Compound	Space group	System	Method	Remark	Result
BiPbRb	P63mc, no. 186	+2% biaxial strain in the (11-20) plane	GLLB-SC	-	theoretical lowest direct bandgap 0.615 eV
InNb6Sn	Pm-3, no. 200	-	r²SCAN	-	E_f -0.13 eV per atom
Cl6Mg2Pb	P-31m, no. 162	+1.5% biaxial strain in the (0001) plane	LDA	doubtful	harmonic mean of the directional hole effective masses 1.229 mₑ
Bi2CaFeO6	R3, no. 146	-	LDA	-	magnetic moment per atom 0.20 μ_B/atom
BrPoSb	P3m1, no. 156	-	r²SCAN+rVV10	-	harmonic mean of the directional hole effective masses 0.193 mₑ
C4H4Cl2	P-1, no. 2	at 1.5 GPa	HSE06+D3	-	theoretical lowest direct bandgap 3.544 eV; harmonic mean of the directional hole effective masses 2.832 mₑ
In5Ni2Zr	I4/mmm, no. 139	+1% biaxial strain in the (001) plane	PET-MAD-S 1.6 (machine-learned potential)	-	atomic volume 18.9 A^3/atom
CdCoMnSi	P4mm, no. 99	-	PBEsol	-	atomic volume 12.9 A^3/atom